First-principles data

Formula; Case; Method; Remark; Result
low-cristobalite SiO2(101) carrying 4.9 single (Q³) SiOH groups per 100 Å²; reaction O-H* + TiCp(NMe2)3 → O-Ti(C5H5)(NMe2)2* + HNMe2 (first ligand exchange), simulation cell of area 1.63 nm²; HSE06-D3(BJ)//r2SCAN+rVV10 with a ωB97M-V cluster correction; not checked against measurements; "adsorption energy before reaction (negative if bound) -1.17 eV; reaction energy (from the separated reactants to the separated products) -1.65 eV; reaction energy (from the separated reactants to the adsorbed products, before desorption) -1.38 eV"
Ge(111) capped by a monolayer of H, one on each topmost Ge; "etch step (*Ge)GeI3 + I2(g) → *GeI + GeI4(g) (I2 breaking the last Ge-Ge back bond; once the site has reacted with 2 HI), cell area 1.25 nm²"; HSE06-D3(BJ)//r2SCAN+rVV10; not checked against measurements; "adsorption energy before reaction (negative if bound) -0.75 eV; reaction energy (from the separated reactants to the separated products) -0.86 eV"